Simulation summary

crystal & space group & method & net magnetization [μ_B/atom] \\
\hline
CsW$_{3}$Se$_{9}$ & P1 & r2SCAN+rVV10 & 0.00 \\
C40 TaGe$_{2}$ & - & r²SCAN & 0.00 \\
AlCl3F6 & No. 148 & HSE & 0.00 \\
Ba$_{2}$HgBi & Fm$\bar{3}$m & r2SCAN+rVV10 & 0.00 \\